First-principles data

## AgZn2GaTe4 (I-42m)
WC results
remark: doubtful: it includes the strain energy of another functional's geometry
E_f: -0.31 eV per atom

## BeZn7Se7Te (P3m1, no. 156)
GGA-PBEsol results
E_f: -0.61 eV per atom